{"compound": "MnFePtNi", "space_group": "Pmmm", "system": "+2.4% uniaxial strain along [100], other dimensions held", "method": "WC", "net spin moment [Bohr magnetons per atom]": 1.79}